Simulation summary

compound & space group & functional & atomic volume [Å^3/atom] \\
\hline
rhenium ditelluride & P6_3/mmc & rev-vdW-DF2 & 26 \\